* 3R-silver indium oxide, Lu_In, 1-in-7 replacement: DSH calculated widest gap in the density of states around EF 2.595 eV, calculated occupied-unoccupied gap 2.595 eV [experimental value: undoped AgInO2 (α, delafossite, R-3m): band gap 1.92 eV]
* Ag2ZnSnS3Te in P1, As substituting for Te, 1 in 4: HSE (remark: doubtful: a hybrid seldom loses a moment, so this one has probably kept a false state from its start) calculated widest gap in the density of states around EF 0.541 eV, calculated occupied-unoccupied gap 0.000 eV, M_tot per cell 0.001 μ_B, maximum local spin moment 0.000 μ_B
* Mg2CdHgTe4 in P3m1: HSE calculated widest gap in the density of states around EF 1.335 eV, calculated occupied-unoccupied gap 1.335 eV
* NaBa3BiO6 in R-3c: DD-r²SCANH calculated widest gap in the density of states around EF 4.553 eV, calculated occupied-unoccupied gap 4.553 eV
* Na5CuO2Te in P4/mmm, I substituting for Te, 1 in 4: r²SCAN calculated widest gap in the density of states around EF 1.342 eV, calculated occupied-unoccupied gap 0.000 eV
* K2Sb2SeTe3 in P1, neutral H interstitial, 32-atom cell: HSE calculated widest gap in the density of states around EF 1.123 eV, calculated occupied-unoccupied gap 0.000 eV
* tetragonal LiCa2NTe in P4/mmm, no. 123, Zn_Li, 1-in-6 replacement: HSE calculated widest gap in the density of states around EF 1.294 eV, calculated occupied-unoccupied gap 0.000 eV
* normal spinel magnesium aluminum oxide, In_Al, 1-in-16 replacement: GGA-PBEsol calculated widest gap in the density of states around EF 4.589 eV, calculated occupied-unoccupied gap 4.589 eV
* SnGe5Te6 in Pm, C substituting for Ge (site 3 of 3), 1 in 10: r²SCAN calculated widest gap in the density of states around EF 0.312 eV, calculated occupied-unoccupied gap 0.312 eV
* Pb6SSe2Te3 in P3m1: HSE calculated widest gap in the density of states around EF 0.863 eV, calculated occupied-unoccupied gap 0.863 eV
* rhombohedral TlIn4I5 in R-3m, no. 166: HSE calculated widest gap in the density of states around EF 1.884 eV, calculated occupied-unoccupied gap 1.884 eV
* tetragonal tribarium silicate in I4/mcm, no. 140, Ru_Si, 1-in-4 replacement: GGA-PBEsol (remark: doubtful) calculated widest gap in the density of states around EF 0.832 eV
* tetragonal K2Ca2PAs in P4mm, no. 99: SCAN0 calculated widest gap in the density of states around EF 3.137 eV, calculated occupied-unoccupied gap 3.137 eV
* orthorhombic Tl2PdCl3Br in Amm2, no. 38, Se_Br, 1-in-4 replacement: r²SCANh (remark: doubtful) calculated widest gap in the density of states around EF 0.910 eV
* InGaPSb in P3m1: HSEsol+SOC calculated widest gap in the density of states around EF 0.403 eV, calculated occupied-unoccupied gap 0.403 eV
* cubic Rb2NaTlF6 in Fm-3m, no. 225, Pb_Tl, 1-in-4 replacement: GW (G0W0 from r²SCAN) (remark: doubtful) calculated widest gap in the density of states around EF 3.180 eV
* Cu3VS3Se in R3m, As substituting for S, 1 in 12: HSE calculated widest gap in the density of states around EF 1.534 eV, calculated occupied-unoccupied gap 0.000 eV
* rhombohedral Fr2HCl in R-3m, no. 166, Cs_Fr, 1-in-14 replacement: MVS calculated widest gap in the density of states around EF 3.688 eV, calculated occupied-unoccupied gap 3.688 eV
* bixbyite In2O3 in Ia-3, Re substituting for In (site 1 of 2), 1 in 16: HSE (remark: doubtful: the moment doesn't fit the electron count, so bands are partly filled on this k-mesh) calculated widest gap in the density of states around EF 1.426 eV, calculated occupied-unoccupied gap 0.000 eV, M_tot per cell 2.25 μ_B, maximum local spin moment 2.569 μ_B [experimental value: undoped In2O3 (Ia-3): band gap 2.7 eV (300 K, indirect)]
* hexagonal RbK2Bi in P-6m2, no. 187, Na_K (next to 3 Bi and 6 K), 1-in-12 replacement: r²SCAN calculated widest gap in the density of states around EF 0.304 eV, calculated occupied-unoccupied gap 0.304 eV
* Ba2YB2O6Cl in P21/m, neutral O vacancy (site 3 of 4), 48-atom cell: DD-r²SCANH (remark: doubtful) calculated widest gap in the density of states around EF 4.330 eV
* cubic Rb2LiLuCl6 in Fm-3m, no. 225, Se_Cl, 16.7% Se doping: mBJ (remark: doubtful: the cells may be in different spin or electronic states, so their differences needn't come from the stated change) calculated widest gap in the density of states around EF 4.293 eV, calculated occupied-unoccupied gap 0.000 eV
* CsZn2BO3Cl2 in R32, neutral Cs vacancy, 36-atom cell: HISS calculated widest gap in the density of states around EF 6.332 eV, calculated occupied-unoccupied gap 0.188 eV, M_tot per cell 1 μ_B, maximum local spin moment 0.113 μ_B
* orthorhombic RbKAuP in Amm2, no. 38, Si_P (4-fold site), 1-in-8 replacement: HISS calculated widest gap in the density of states around EF 0.919 eV, calculated occupied-unoccupied gap 0.919 eV, M_tot per cell 1 μ_B, maximum local spin moment 0.218 μ_B